activated complex of the bimolecular gas-phase abstraction in which SnCl2 and SiH3 react to form SnCl and SiH3Cl, along the doublet reaction coordinate by ωB97X-D3(BJ) -> breaking Sn–Cl bond length 2.60 Å, Mayer bond order (MBO) of the Sn–Cl bond being broken 0.50, distance between the Si and Cl atoms of the bond being made 2.34 Å, BO_Mayer(Si–Cl) of the forming bond 0.66
gallium interstitial in amorphous InGaZnO4, charge +3, Fermi level at the gap centre, ⟨lowest-energy site⟩ averaged over the simulation cells by HSE06 on r²SCAN geometries (remark: not checked against measurements; a learned potential made the glass) -> insertion energy relative to an isolated Ga atom -7.42 eV
[TiO(C2O4)(OH)2]²⁻(aq) + C2H2O4(aq) ⇌ [Ti(C2O4)2(OH)2]²⁻(aq) + H2O, ligand, in any protonation state: oxalate by ωB97M-V/C-PCM//B3LYP-D4 with no outer waters (remark: not checked against measurements, and ωB97M-V/SMD's mean absolute error on binding constants is 8.1 log units) -> log K at 25 °C 20.5
P substituting for Ti in amorphous Ti42C17N41, mean across local environments, one per site by RPBE on r²SCAN geometries (remark: not checked against measurements; a learned potential made the glass) -> substitution energy relative to bulk P and bulk Ti 3.56 eV
gas-phase dissociation Hf(MeCp)2Me → Hf(MeCp)2 + CH3 by PBE0-D3(BJ)//ωB97X-D3(BJ) (remark: not checked against measurements; a ground state's spin is unsure) -> ΔE_diss(0 K) 3.17 eV
isolated Co adatom on Ru(0001) whose top layer contains In at a fraction of 1/4 by RPBE (remark: the same calculation in r2SCAN+rVV10 missed its lab check on metal adatoms; the added element's arrangement is assumed) -> adatom adsorption energy, E_ads = E(slab+atom) − E(slab) − E(atom) -3.444 eV
gaseous Fe(CO)3(SMe2)⁺, doublet, cation of: tricarbonyl(dimethyl sulfide)iron by B2GP-PLYP-D3(BJ)//ωB97X-D3(BJ) (remark: a ground state's spin is unsure) -> relative electronic energy of the quartet state (doublet = 0) 0.28 eV
amorphous SiO2, reaction Si-O + HCl → Si-Cl + H-O of one molecule with one Si-O bond, at one 1.62 Å bond picked for a low transition state, with the attacked Si bonded to 4 O, and the leaving O to 2 Si at an angle of 128° to the bond by r²SCAN on r²SCAN+rVV10 geometries (remark: barely checked against measurements; a learned potential made the glass; probably about 0.2 eV too low, to judge by coupled cluster on molecules; the highest of 2 saddles; a higher saddle may lie on the way) -> TS energy (relative to the isolated molecule and bare glass) 0.96 eV, activation energy Ea from the lowest-energy pre-reaction state at the bond 1.03 eV